Calculated properties

Calculations on Ag2F4Zn (I4/mmm) with DFT-r2SCAN yield a CBM effective mass of 0.43 mₑ.